First-principles data

According to WC, a film with its surfaces parallel to the (010) planes of Li2KSb (about 14 Å thick (on the ordered crystal's own axes)) has a conduction band minimum below the vacuum level of 2.0 eV.
According to r2SCAN, the (11-20) surface of In4N3As in P3m1 (7.3 Å film) has a conduction band minimum below the vacuum level of 4.6 eV.
According to PBEsol, GeO2(100) surface in Pnma (9.7 Å film) has a conduction band minimum below the vacuum level of 4.5 eV.
At the HSE06 level, the (001) surface of KFeCl4 in P21/c (9.7 Å film) shows a conduction band minimum below the vacuum level of 4.9 eV.